Task: estimate the HSE12s+SOC result for the (110) surface of Heusler HfNi2Al (Fm-3m) (8.5 Å film).
Answer: density of states N(E) averaged over approximately EF ± 0.2 eV 0.421 states/eV per atom

Q: What does DFT (PBEsol) give for a Ru-on-Mg substitution in chalcopyrite MgSiP2 (1 out of 10)?
A: The substitution energy E_sub is 2.3 eV.

Task: estimate the OFR2 result for a N-on-C substitution (next to 3 Mo and 1 Si) in MoSi2C3 (P6_3mc) (1 out of 24).
Answer: density of states N(E) averaged over approximately EF ± 0.4 eV 0.330 states/eV per atom

Task: estimate the HSE06+D3(BJ) result for a sheet of FeRhSe2 (P-4m2) (2 layers).
Answer: density of states N(E) averaged over approximately EF ± 0.2 eV 0.298 states/eV per atom

Task: estimate the DFT-LDA result for the (010) face of ordered Mg0.5Cd0.5S (Cm) (thickness t = 6.1 Å).
Answer: computed Eg 2.3 eV

Q: What does r2SCAN+SOC give for a neutral In-site vacancy (6-fold site) in a sheet of In3Se4 (supercell size: 28 atoms) (remark: doubtful)?
A: The work function is 5.7 eV.

Task: estimate the HSEsol result for InMnF3 (Ama2) (remark: not the ground state).
Answer: conduction-band effective mass 0.57 m_e

Task: estimate the HSE06 hybrid DFT result for a Ru-on-vanadium substitution in t-VLaO4 (1 out of 6).
Answer: computed highest occupied to lowest unoccupied eigenvalue gap 1.913 eV, total spin magnetic moment of the cell 1 Bohr magnetons and max. atomic spin moment ms 0.661 Bohr magnetons

Q: What does mBEEF give for Bi substituting for As in Rh2AsSb (P21/c) (25% Bi)?
A: The density of states N(E) averaged over approximately EF ± 0.4 eV is 0.438 states/eV per atom.

Q: What does BEEF-vdW give for Sb substituting for Sn in ScAgSn (P63mc) (1 in 12)?
A: The density of states N(E) averaged over approximately EF ± 0.4 eV is 0.355 states/eV per atom.

Task: estimate the HISS result for CoFeBaP2 (I-4m2).
Answer: density of states N(E) averaged over approximately EF ± 0.4 eV 0.271 states/eV per atom

Q: What does DFT-LDA give for a Mo-on-Bi substitution (site 2 of 3) in Bi3Te2Se (P-3m1) (1 out of 18) (remark: doubtful: the moment doesn't fit the electron count, so bands are partly filled on this k-mesh)?
A: The total spin magnetic moment of the cell is 2.89 Bohr magnetons and the max. atomic spin moment ms is 2.192 Bohr magnetons.